{"compound": "MoSeTe", "space_group": "R3m, no. 160", "system": "nanosheet, 1 layer thick", "method": "optB86b-vdW", "remark": "doubtful", "electron affinity χ [eV]": 4.41}